Simulation summary

aluminum (space group Fm-3m, no. 225), bound vacancy–fluorine pair, F coordination: 3 Al, incl. E_f(vacancy), F source: HF, H2 released | r2SCAN+rVV10 on rescaled r2SCAN geometries (remark: not checked against measurements) | solution energy without ZPE correction 0.34 eV | solution energy including r2SCAN zero-point energy 0.27 eV
HBr adsorbate on a hydroxylated TiO2(001) anatase surface with a terminal OH coverage of 4.7 per nm², molecular adsorption, coverage 0.78 nm⁻² | RPA@PBEsol//r2SCAN+rVV10 (remark: not checked against measurements; the real surface's reconstruction is left out; at best metastable, as a reacted form is lower in r2SCAN+rVV10) | adsorbate binding energy Eb (more negative = stronger binding) -0.27 eV
bond-breaking step that turns adsorbed CH2NH into adsorbed CH2N plus hydrogen adatom on Al/Co-terminated CoAl(110) | r2SCAN+rVV10//rev-vdW-DF2 (remark: not checked against measurements; the slab's lower magnetic state isn't used) | reaction energy E_rxn, non-interacting separate adsorbates -0.55 eV
α-cristobalite SiO2(101) with 4.9 single silanols per nm², band of the O-H stretch of weakly hydrogen-bonded OH bonded to Si (2 modes per cell) at the reacting site before the step Mo(CO)6 → Mo(CO)5* + CO, 1.6 nm² cell | rev-vdW-DF2 | average length of the stretching bonds 0.981 Å
the gas-phase reaction Zr(NiPr2)(OMe)3 → Zr(NHiPr)(OMe)3 + propene | CCSD(T)//PBE0-D3(BJ) (remark: not checked against measurements) | HTS − H_reactants at 298 K, single step 272.7 kJ mol⁻¹
Rh substituting for Mo in free-standing monolayer 2H-MoTe2 | HSE06 (remark: such values missed their lab check) | E(+2/+1) - E_VBM -0.23 eV | E_CBM - E(+2/+1) 1.80 eV | vacuum-referenced (+2/+1) charge transition level -5.45 eV | E(+1/0) - E_VBM 0.37 eV | E_CBM - E(+1/0) 1.20 eV | vacuum-referenced (+1/0) charge transition level -4.85 eV
tetragonal (P42/nmc) Hf0.5Zr0.5O2 with Dy on 6.25% of the cation sites and compensating vacancies on 1.56% of the O sites, stress-free, one quasi-random Hf15Zr15Dy2O63 cell | HSE06 (remark: not checked against measurements) | shortest cell edge in the pseudocubic setting 5.085 Å | intermediate edge length of the pseudocubic cell 5.094 Å | largest of the three pseudocubic cell lengths 5.176 Å
gas-phase dissociative electron attachment e⁻ + RhMe(CO) → Rh(CO)⁻ + CH3 | r2SCAN-D4//ωB97X-D3(BJ) (remark: not checked against measurements) | Eth (thermochemical, 0 K) 0.96 eV
NiSi (MnP-type), (110) twin boundary, Cl on Si site, on a Si site at a distance of 3.3 Å from the grain boundary plane, 1 solute atom per 0.68 nm² of boundary | r²SCAN (remark: not checked against measurements) | segregation energy relative to a substitutional site in bulk NiSi (negative = favorable segregation) 0.16 eV
hydroxylated (0001)-oriented wurtzite ZnO surface with 5.6 × 10¹⁴ bridging OH/cm², band of the rock of CH3 bonded to Si (mixed with the antisymmetric Si-C stretch of CH3 bonded to Si; the 3rd highest in wavenumber of 3 such; 2 modes per cell) at the reacting site after the step O-H* + SiMe3(NMe2) → O-SiMe3* + HNMe2, cell area 1.1 nm² | rev-vdW-DF2 (remark: such values missed their lab check in r2SCAN+rVV10; the slab has an unscreened polarization field; the product may have lower forms) | mean harmonic wavenumber weighted by IR intensity 642 cm^-1
Rh^h-stacked bilayer MoS2 (AbA AbA), +2% equibiaxial strain, bottom-up stacking notation, uppercase anions | HSE06-D3(BJ) on r2SCAN+rVV10 geometries (remark: not checked against measurements; sensitive to the layer spacing, which this method didn't relax) | energy difference ΔE with respect to the AbA BcB stacking order 121.03 meV per unit cell
gas-phase dissociative ionization e⁻ + HiPr-amd → iPr-amd⁺ (rearranged) + H + 2 e⁻, parent molecule: N,N'-diisopropylacetamidine | B2GP-PLYP-D3(BJ)//ωB97X-D3(BJ) (remark: this method's mean absolute error is over its lab check's limit) | Eth (thermochemical, 0 K) 9.48 eV
a C dangling bond (backed by three Si) near the interface of SiO2 on the polar faces of 4H-SiC, 0.8 Å into the 4H-SiC from interface 2, the C face, (000-1), of 4H-SiC against SiO2, total charge 0, reaction: C-H + H′2 → C-H′ + HH′ | HISS (remark: one path at one site in one model; the same calculation in HSE06 missed its lab check) | forward activation energy 3.53 eV | reverse energy barrier 3.53 eV | reaction energy 0.00 eV
clean Ru(0001) surface, O atom (in OS; bonded to S, and to Ru of the surface) of reacted SOCl2 (split into OS (on Ru) and 2 × Cl (on Ru)), surface concentration Γ = 0.99 nm⁻² | PBEsol ΔSCF on r2SCAN+rVV10 geometries (remark: other products may be lower) | EB(O 1s) (EF = 0, calibrated to one experimental line) 530.00 eV
Si-H bond cleavage in SiH(SiH3)2-H (Si cluster model) by aqueous H3PO4, 1 M etchant, +3 explicit H2O, direct reaction, no adduct formed | DLPNO-CCSD(T)/CBS//B3LYP-D4 plus ωB97M-V/SMD solvation (remark: this method missed its lab check) | Gibbs free energy of activation ΔG‡ at 25 °C for the greatest climb from the reactants or any previously reached minimum 127.9 kJ mol⁻¹ | log10(k_Eyring/s⁻¹) per bond at 25 °C with 1 mol/L etchant -9.6
gaseous tris(cyclopentadienyl)lanthanum (LaCp3), C atom (bonded to H, 2 C and La; one of 15 alike), single molecule in vacuum | RPBE ΔSCF on r2SCAN+rVV10 geometries (remark: its lab check passed, but lacked some of these elements) | vacuum-referenced C 1s core-level binding energy calibrated against one experimental peak 289.52 eV | ΔBE(C 1s) vs. gas-phase CH4 (reference C bonded to 4 H) -1.32 eV
MoO2Cl2* → MoO2Cl* + Cl* on Mo(110) with 5.3 × 10¹⁴ Cl atoms/cm² present beforehand, surface cell area 1.12 nm² | rev-vdW-DF2 (remark: this method missed its lab check on clean surfaces' barriers; the layer rearranges into a higher form than its reference, and a lower one may exist) | apparent activation energy relative to the gas-phase reactant -3.43 eV | TS energy shift, covered minus clean surface, gas-referenced 1.06 eV
boron nitride (space group F-43m, no. 216), lanthanum on the boron site (La(B)), each chemical potential set to the energy per atom of the pure element | rev-vdW-DF2 with HSE06 band edges (remark: not converged with the cell's size; not checked against measurements) | midgap formation energy 13.91 eV | q minimizing the formation energy E_f(q) at EF = Eg/2 above the VBM 0.00 e
layered hexagonal (held flat) Al0.75Sc0.25N with compensating vacancies on 4.17% of the cation sites and compensating vacancies on 4.17% of the N sites, stress-free, one quasi-random Al34Sc12N46 cell | r2SCAN+rVV10 | effective CN of Al 4.3 | average length of bonds to Al 1.950 Å | effective CN of Sc 4.7 | average length of bonds to Sc 2.100 Å | effective CN of N 4.3 | average length of bonds to N 1.981 Å
[Cu(C2H8N2)2]⁺ in aqueous solution, distorted tetrahedral, singlet, ligand bound by 4 amine N; ligand, in any protonation state: ethylenediamine | ωB97M-V/SMD//B3LYP-D4 with no outer waters | lowest Wiberg bond order from Cu to the ligand's amine N 0.13 | highest Wiberg bond order from Cu to the ligand's amine N 0.14
SiHCl/TiSi2(021) adsorption system (C49 phase, Si outermost layer, axes ordered a < c < b) | rev-vdW-DF2 (remark: this method missed its lab check) | formation energy referenced to gas-phase SiH4, HCl and H2 -1.48 eV
a-InGaO (In:Ga = 1:1), O atom (neighbours Ga at 1.84 Å (which has 3 O), Ga at 1.88 Å (4 O), In at 2.10 Å (5 O); 3.09 Å from the defect) at an O vacancy (charge +1; the missing O was bonded to 3 Ga; nearest metals Ga at 1.8 Å, Ga at 2.5 Å, Ga at 2.7 Å, In at 3.0 Å and Ga at 3.3 Å) | HSE06 on r2SCAN geometries (remark: not checked against measurements; a learned potential made the glass; it may ionize in a larger cell; this form is never the stable one in HSE06) | isotropic component of the ¹⁷O hyperfine tensor -91.0 MHz | ¹⁷O hyperfine tensor eigenvalue closest to zero -83.0 MHz | oxygen-17 principal hyperfine parameter A of intermediate magnitude -84.0 MHz | largest-magnitude ¹⁷O A-tensor principal component -105 MHz
gas-phase dissociation SnMe3(acac) → SnMe3 + acac, acac: acetylacetonato | ωB97M-V//ωB97X-D3(BJ) (remark: not checked against measurements) | bond cleavage energy at 0 K 3.28 eV
Ta2Si (space group I4/mcm), interstitial Ta | PBEsol + transition-state theory with r2SCAN vibrations (remark: the same calculation in r2SCAN missed its lab check on diffusion in compounds; its lowest form is Ta on Si's site plus Si interstitial) | log10(D_defect,c / cm² s⁻¹) at 300 °C -14.5
gas-phase reaction CoCp2 + SiH(NH2)3 → CoHCp + Si(NH2)3(cyclo[CHCHCHCHCH]), second reactant: a molecular model of a hydride on nitride; surface modeled: silicon nitride | PW6B95-D3(BJ)//ωB97X-D3(BJ) (remark: not checked against measurements; the saddle lies below the separated products; another of the model's groups binds in the highest saddle, which may lie too low) | quartet-path enthalpy barrier at 298 K measured from the separated reactants 95.5 kJ mol⁻¹
bond-breaking step that turns adsorbed CH2CNCH into adsorbed CHCNCH plus hydrogen adatom on Al/Ir-terminated IrAl(110) | r2SCAN+rVV10//rev-vdW-DF2 (remark: the same calculation in rev-vdW-DF2 missed its lab check) | activation energy from the adsorbed reactant 0.42 eV
RuCp2 adsorbed on bare cubic TaN(100), distorted, molecular adsorption, coverage 0.65 nm⁻² | r2SCAN+rVV10 (remark: the thin slab distorts; the surface is metastable, as it has a lower form) | shortest bond length between an C atom of the adsorbate and an Ta atom of the surface 3.03 Å | largest C-C bond length change, adsorbed minus free molecule 0.010 Å
Si(100)-(2×1) with mixed OH/H termination, one OH and one H on every dimer, all OH on a common side of the row, etch step (*Si)2(*SiH)Si(OH) + HF(g) + HF(g) → (*Si)(*SiH)SiF(OH) + *SiH + HF(g) (HF breaking the Si-Si back bond, with a second HF as the proton's relay), 1.18 nm² surface cell | HSE06-D3(BJ)//r2SCAN+rVV10 (remark: not checked against measurements) | total co-adsorption energy of the two molecules in the initial state, negative for binding -1.37 eV | E_rxn, isolated reactants to isolated products -0.75 eV | reaction energy before product desorption, relative to the separated reactants -0.98 eV | E_des of the gaseous product 0.23 eV
a-InGaZnO4 obtained at a quenching rate of 270 K ps⁻¹, O atom (bonded to 2 Ga and 1 Zn; 3.45 Å from the defect) at an O vacancy holding one H (charge +1; as H on metal; the missing O was bonded to 2 In and 1 Zn; nearest metals Zn at 1.9 Å, In at 2.1 Å, In at 2.3 Å, Ga at 3.2 Å and Ga at 3.3 Å) | LAK on r2SCAN geometries (remark: such values missed their lab check; a learned potential made the glass) | ¹⁷O quadrupolar coupling constant C_Q 5.19 MHz
gas-phase reaction RuO4 + B(OH)(OSiH3)2 → RuO3(OB(OSiH3)2)(OH), second reactant: a molecular model of boron's hydroxyl; surface modeled: silica | transition-state theory with Eckart tunneling on PBE0-D3(BJ)//ωB97X-D3(BJ) (remark: not checked against measurements) | decadic logarithm of the reaction rate constant in cm³ per molecule per second at 100 °C in the high-pressure limit -30.9 | decadic logarithm of the reaction rate constant in cm³ per molecule per second at 200 °C in the high-pressure limit -27.5 | decadic logarithm of the reaction rate constant in cm³ per molecule per second at 300 °C in the high-pressure limit -25.2 | decadic logarithm of the reaction rate constant in cm³ per molecule per second at 400 °C in the high-pressure limit -23.6
the gas-phase dissociative electron attachment e⁻ + MoCp2F → MoCpF + Cp⁻ | B2GP-PLYP-D3(BJ)//ωB97X-D3(BJ) (remark: not checked against measurements) | Eth (thermochemical, 0 K) 1.75 eV
Mo(NH3)(PF3)5 adsorbed on Mo/N-terminated β-Mo2N(001) | rev-vdW-DF2 | net Bader charge of the adsorbate -0.27 e | adsorption-induced work function change at a coverage of one adsorbate per 1.62 nm² 0.26 eV | maximum harmonic vibrational wavenumber of the adsorbate 3388 cm^-1